Calculated properties

calcium mercury oxide (CaHgO₂) in P6₃/mmc was studied in DFT (PBEsol), where its long-wavelength refractive index (mean over directions) equals 2.068 and its birefringence (extraordinary less ordinary index) equals 0.321.
Within DFT (PBEsol), CaCu₄In intermetallic in F4̄3m (+0.75% uniaxial strain along [001]) is found to have a density of states within about 0.2 eV of the Fermi level of 0.478 states/eV per atom, an energy relative to the unstrained cell of 0.274 meV/atom and a uniaxial stress, positive in tension of 0.758 GPa.
Au₇Cu intermetallic in Fm3̄m was studied in rev-vdW-DF2, where its volume equals 16.9 Å³/atom.
Within DFT (PBEsol), lanthanum scandium indium oxide (La₂ScInO) in P4/mmm is found to have a bulk modulus of 78 GPa.
vanadium nickel arsenide (VNiAs) in P6̄2m was studied in DFT (PBEsol), where its shear modulus (Hill average) equals 82.74 GPa, its Young's modulus (Hill average) equals 218.3 GPa, its elastic constant C11 equals 313.4 GPa, its elastic constant C12 equals 127.9 GPa, its elastic constant C13 equals 167.3 GPa and its elastic constant C33 equals 261.7 GPa.
Within DFT (PBEsol), InY₄Ga₃ intermetallic in P4/mmm is found to have a formation energy of -0.60 eV/atom.
hafnium zirconium titanium oxide (HfZr₂TiO₈) in I4̄2m (+1% biaxial strain in the (001) plane) was studied in GW (G₀W₀@r2SCAN), where its calculated band gap equals 5.50 eV.
niggliite (PtSn) (+1.6% biaxial strain in the (11-20) plane, other dimensions held) was studied in mBEEF, where its density of states within about 0.2 eV of the Fermi level equals 0.355 states/eV per atom, its mean Fermi velocity equals 10.06 10⁵ m/s, its energy relative to the unstrained cell equals 9.139 meV/atom and its mean in-plane stress, positive in tension equals 4.750 GPa.
Y3N2 in P-3m1 was studied in HSE06 hybrid DFT, where its density of states within about 0.2 eV of the Fermi level equals 0.248 states/eV per atom.
Within HSE06 hybrid DFT, Ta₄Pd intermetallic in Fmmm is found to have a calculated band gap of 0.00 eV.
Within DFT-LDA, ScCdNi₄ intermetallic in F4̄3m is found to have a volume of 12.6 Å³/atom.
BeCd3S2Se2 in R3m (+1% biaxial strain in the (10-10) plane, other dimensions held) was studied in r2SCAN meta-GGA, where its mean distance to the nearest neighbour equals 2.430 Å, its shortest distance from Cd to its first shell of neighbours equals 2.535 Å and its longest distance from Cd to its first shell of neighbours equals 2.649 Å.